DFT results

With r2SCAN, we obtain for the (001) surface plane of ThNi2Sn2 (space group P4/nmm) (nonmagnetic calculation) a surface energy of 1.42 J/m². Calculations on the (101) surface plane of RuRh2 (space group I4/mmm) with r2SCAN yield a surface energy of 2.80 J/m². Calculations on the (310) surface plane of Ba3Bi2(PO4)4 (space group C2/c) with r2SCAN yield a surface energy of 0.54 J/m². Calculations on the (411) surface plane of Sr4MnTi3O12 (space group Im-3m) with r2SCAN yield a surface energy of 1.25 J/m². With r2SCAN, we obtain for the (100) surface plane of Gd3AlTa12O36 (space group Cm) a surface energy of 1.03 J/m². With r2SCAN, we obtain for the (221) surface plane of Mo2OsB2 (space group Pnnm) a surface energy of 2.65 J/m². Calculations on the (001) surface of NiGeSb (space group Pbca) (no spin) with r2SCAN yield a surface energy of 0.89 J/m². Calculations on the (102) surface plane of Ir3InGa2 (space group P4/mmm) with r2SCAN yield a surface energy of 1.52 J/m².